rhombohedral Li4Ag2PbBi intermetallic in R3m, (11-20) surface, 11.8 Å thick layer | r2SCAN+SOC | workfunction: 3.9 eV
monoclinic Al2Ga4PN5 in C2 | DFT (PBEsol) | bulk elastic modulus: 163 GPa
zinc-blende CdTe in F-43m, (110) surface, 7.0 Å film | vdW-DF-C09 | CBM depth below vacuum: 3.6 eV [lab value: CdTe (cubic, F-43m): electron affinity = 4.4 eV]
tetragonal ordered W0.5Mo0.5Ge0.5Si1.5 in P4mm | DFT (PBE) (remark: doubtful: it includes the strain energy of another functional's geometry) | formation energy per atom: -0.2 eV atom⁻¹